Simulation summary

V2Mn4GeSi (P4/mmm) by HSE → ΔEf 0.5 eV per atom
Mn3Sn (Pm-3m, No. 221) by r²SCAN (remark: not the ground state) → ΔEf 0.0 eV per atom
ZrNbHg6 (Amm2, No. 38) by SOGGA (remark: doubtful: it includes the strain energy of another functional's geometry) → ΔEf -0.1 eV per atom
ZrFe2Sb (P63/mmc, No. 194) by HSE (remark: not the ground state) → ΔEf -0.1 eV per atom
ordered W0.75Mo0.25N (Fdd2, No. 43) by GGA-PBEsol → ΔEf -0.4 eV per atom
ordered Hf0.5Zr0.5O2 (Cmmm, No. 65) by WC → ΔEf -3.5 eV per atom
NbRe3S4Se4 (P-6m2, No. 187) by rev-vdW-DF2 → ΔEf -0.4 eV per atom
ordered CuTlSi0.5Ge0.5Se4 (C2, No. 5) by r²SCAN → ΔEf -0.3 eV per atom
ReNb2S3Se3 (P3m1, No. 156) by rev-vdW-DF2 → ΔEf -0.7 eV per atom
SrLa2ZrO6 (R-3) by SevenNet-l3i5 (machine-learned potential) → ΔEf -3.3 eV per atom
ZnPbSeTe (P3m1) by HSE (remark: doubtful: it includes the strain energy of another functional's geometry) → ΔEf -0.5 eV per atom
Mo2Ir3Ni3 (P-6m2, No. 187) by GGA-PBEsol → ΔEf -0.2 eV per atom